thermal ALD of Ni on Ni(111) from Ni(tmeda)Cl2, then chd, doses: 10 Pa for 2 s then 100 Pa for 10 s, with 5 s purges, chd: 1,3-cyclohexadiene, tmeda: tetramethylethylenediamine
functional: a mean-field microkinetic model on r2SCAN+rVV10//rev-vdW-DF2 (worse than guessing on published processes)
remark: this model missed its lab check; the model has no sink for the precursor's carbon, so any that stays limits growth; the precursor may be bound too weakly, as this method favours another spin; no growth of Ni; that may be false, as this functional puts deposition too far uphill
net Ni growth per cycle at 200 °C: 0.00 atoms/nm²

thermal ALD of NiSi on Ni/Si-terminated NiSi(010) (axes b < a < c) from Ni(iPr-amd)2, then SiH3N(CH3)2, doses: 10 Pa for 2 s then 100 Pa for 10 s, with 5 s purges, iPr-amd: N,N'-diisopropylacetamidinate
functional: a mean-field microkinetic model on rev-vdW-DF2 (worse than guessing on published processes)
remark: this model missed its lab check; growth from the precursor alone may be false; the precursor already loosens a ligand as it lands; the model has no sink for the precursor's carbon, so any that stays limits growth; no growth of NiSi, with solid Si3N4 favoured; that may be false, as this functional puts deposition too far uphill
net Ni growth per cycle at 100 °C: 0.00 atoms/nm²
net Si growth per cycle at 100 °C: 0.00 atoms/nm²